Computed values

crystal, case, theory, remark, reverse activation barrier from the separately adsorbed products [eV]
F–H bond scission in adsorbed HF on Mo(110) with a F precoverage of 7.1 × 10^14 cm⁻², 1.12 nm² of surface per periodic cell, r²SCAN+rVV10//rev-vdW-DF2, "the same calculation in rev-vdW-DF2 missed its lab check on clean surfaces' barriers; the layer rearranges into a higher form than its reference, and a lower one may exist", 1.82